Calculated properties

DFT-PBEsol gives AlZrIn6 in #123 (on the lattice of MgZrIn6) a computed bandgap energy of 0.00 eV. DFT-r2SCAN gives PdNi2Ga in #123 (+0.8% biaxial strain in the (110) plane) a computed bandgap energy of 0.00 eV. OFR2 gives β-MoGe2 in #139 (-0.8% uniaxial strain along [001]) a computed bandgap energy of 0.00 eV. As measured, unstrained MoGe2 (phase not stated) has a band gap of 0 eV (metallic, no gap). HISS gives HfSe2 in #62 a computed bandgap energy of 1.24 eV. In the lab, HfSe2 (1T) shows a band gap of 1.1 eV (indirect). DFT-HSE06 gives ordered W0.5Mo0.5O3 in #160 (+1% uniaxial strain along [0001]) a computed bandgap energy of 3.48 eV. DFT-HSE06 predicts that Ba2LaZrO6 in #12 (at 8 GPa) has a computed bandgap energy of 0.00 eV. GFN1-xTB (tight binding) predicts that ordered Ge0.2Si0.8C in #119 (on the lattice of SnSi4C5) has a computed bandgap energy of 2.00 eV. r2SCANh predicts that RbAuO2 in #63 has a computed bandgap energy of 2.87 eV.